First-principles data

monoclinic Ni2Au2In (space group C2/c, monoclinic), point defect Sn_{In}, on 1 of 6 sublattice sites; r2SCAN; a-axis length: 7.156 Å; unit-cell parameter b: 12.67 Å; unit-cell parameter c: 4.382 Å; ⟨d⟩ from the doped site to its 10 NNs: 2.707 Å; relative variation of the volume per atom: 0.148 %
CuRh2O4 (space group Fd-3m), neutral Cu vacancy, 28-atom cell; HISS; total magnetic moment per cell: 5 Bohr magnetons; max. atomic spin moment ms: 0.832 Bohr magnetons